DFT results

With r2SCAN+U, we obtain for monoclinic BNiO5Sb (No. 15) a formation energy from the elements of -1.8 eV per atom.